compound; symmetry; case; method; remark; result
CoZn13; C2/m; (001) surface, ending in half a plane of Zn over Zn and Zn and, on the other side, ending in half a plane of Zn over 2 Zn; DFT-r2SCAN; -; "surface energy γ̄ (mean of top and bottom surfaces) 1.10 J/m²; isotropic part of the mean tensile surface stress 1.2 N/m"
AgBiFe2O6(O2); P1; (111) surface, ending in O over FeO, from the bulk band edges; DFT-r2SCAN; -; CBM depth below vacuum 5.74 eV
beta-gallium sesquioxide; C2/m; Mg interstitial (Mg_i); DFT-HSE06; further charges may be stable; "(2+/1+) double donor level above the valence band 4.09 eV; (2+/1+) double donor level below the conduction band 0.12 eV; (1+/0) donor level above the valence band 4.18 eV; (1+/0) donor level below the conduction band 0.03 eV"
BaAgAsS3; C2/m; (110) slab, top layer BaAgS, then S, from the bulk band edges; r2SCAN+rVV10; -; CBM depth below vacuum 3.71 eV
AgAlS0.5Se1.5; I-42d; random alloy; DFT-HSE06; -; "theoretical band gap including spin-orbit coupling 2.44 eV; theoretical band gap bowing parameter 0.29 eV"
magnesium zinc oxide (MgZn3O4); Cm; (11-1) slab, top layer Zn2O2, then MgZnO2 and, on the other side, top layer MgZnO2, then Zn2O2; DFT-r2SCAN; -; "surface energy γ̄ (mean of top and bottom surfaces) 1.20 J/m²; filled surface-state position with respect to the VB maximum 0.20 eV; isotropic part of the mean tensile surface stress -1.1 N/m"
silver bismuth oxide (Ag3BiO3); I4_1; Bi-site Sn (SnBi), crystallographic site 8b, atomic coordinates (0.1, 0.78, 0.63); r2SCAN with HSE06 band edges; -; "(1+/1-) transition level above the valence band 1.52 eV; (1+/1-) transition level below the conduction band 1.10 eV"
bromellite (beryllium monoxide); -; B-Li pair (BBe–LiBe); DFT-HSE06; "B_Be–Li_Be(-6) can rearrange into a lower defect; some electrons of B_Be–Li_Be(-6) may be the host's own; B_Be–Li_Be(-6) may not be converged; B_Be(-4) can rearrange into a lower defect; B_Be(-4) may not be converged"; E_bind (n-type limit, EF = Ec, isolated defects minus complex) -1.93 eV
gallium aluminum arsenide (GaAl3As4); P-43m; neutral As vacancy defect (VAs), As-rich; DFT-r2SCAN; -; "defect formation energy (no ionic relaxation) 4.68 eV; Δμ_tot 1 Bohr magnetons"
Cu2AlSe2S; Cc; (010) slab, top layer AlSeS, then Cu; DFT-r2SCAN; -; WF 5.42 eV
ferrous thiocyanate; C2/m; -; r2SCAN+rVV10; -; "E_exfol 14.6 meV/Å²; energy cost per atom of exfoliating a layer 41 meV/atom; monolayer IP 5.21 eV; χ (monolayer) 4.40 eV"
stannite Cu2ZnSiS4; I-42m; Al on Si's site, in the growth that favours it most; r2SCAN with HSE06 band edges; -; defect formation enthalpy with the Fermi energy at midgap -0.08 eV
Sr3GeO5; P4/ncc; Ge vacancy, in the growth that favours it most; r2SCAN with HSE06 band edges; -; defect formation enthalpy with the Fermi energy at midgap 2.83 eV
yttrium tungsten nitride (YWN3); C2/c; W interstitial (W_i); r2SCAN with HSE06 band edges; further charges may be stable; "(2+/1+) double donor level above the valence band 1.87 eV; (2+/1+) double donor level below the conduction band 1.50 eV; (1+/0) donor level above the valence band 2.24 eV; (1+/0) donor level below the conduction band 1.13 eV"
SrSnGeO5; C2/c; (110) slab, top layer O, then Sr; DFT-r2SCAN; -; theoretical surface band gap 1.97 eV
magnesium nickel oxide (Mg7NiO8); P4/mmm; (201) slab, top layer a half layer of Mg2O2, then Mg2O2 and MgNiO2, from the bulk band edges; DFT-HSE06; -; valence band maximum below the vacuum level 5.78 eV